DFT results

* Lu2C3N6 in C2/m: optB88-vdW (remark: doubtful) directionally averaged hole effective mass (harmonic mean) 1.373 m_e
* As2K3Na2Rb in P3m1, No. 156, under uniaxial strain of -3% in the [11-20] direction: vdW-DF-cx volume per atom 32.5 Å^3/atom
* Al6As5P in P-4m2, No. 115: r2SCAN+D3(BJ)-ATM volume per atom 22.2 Å^3/atom
* AlBBa2MgO6 in R3m, No. 160: DFT-r2SCAN mean electronic dielectric constant ε_∞ 3.382, n_∞ (orientational average) 1.839
* CoNi3Cu2 in P2/m: EAM (force field) volume per atom 11.2 Å^3/atom
* CdSe6Sn5 in C2/m, No. 12: DFT-PBEsol (remark: without LO-TO splitting) top zone-centre optical mode 143 cm⁻¹
* lithium fluorosilicate in P-31m, No. 162: SevenNet-0+D3(BJ) (machine-learned potential) wavenumber of the lowest-lying optical phonon at the Brillouin zone centre (negative if imaginary) 159.1 cm⁻¹
* HfMo3Nb2 in Amm2, No. 38, at the lattice parameters of TiNb2Mo3: r2SCAN+SOC mean density of states in a window of roughly ±0.2 eV centred on E_F 0.844 states/eV per atom